First-principles data

RhAu8 intermetallic in I4/mmm was studied in r²SCAN+rVV10, where its calculated band gap equals 0.00 eV.
Within r²SCAN, the neodymium platinum aluminum silicide NdPt2AlSi in P4/nmm (remark: 4f levels left out) is found to have a calculated band gap of 0.00 eV.
Within HSE, RbAgZrS3 in Cmcm is found to have a calculated band gap of 1.66 eV.
Ra7Co6O19 in C2/m was studied in HSE, where its calculated band gap equals 1.97 eV.
Within HSE, Ca5SeS4 in I4/mmm is found to have a calculated band gap of 3.25 eV.
Within HSE, cubic pyrochlore cadmium pyroniobate is found to have a calculated band gap of 3.61 eV.
Within HSE, the barium praseodymium tantalum oxide Ba2PrTaO6 in R-3 (remark: 4f levels left out) is found to have a calculated band gap of 5.07 eV.
Within HSE, the indium tin oxide In2SnO5 in Cmc21 is found to have a calculated band gap of 2.75 eV.
CdZnSi2As4 in I-4 was studied in r²SCAN, where its calculated band gap equals 1.28 eV.
Within r²SCAN+D4, TaNbSe in P4/nmm is found to have a calculated band gap of 0.00 eV.
Within HSE, the indium aluminum nitride InAl53N54 in R3 is found to have a calculated band gap of 5.38 eV.
Within HSE, the zinc tantalum tungsten oxide Zn7Ta8WO28 in P1 is found to have a calculated band gap of 1.83 eV.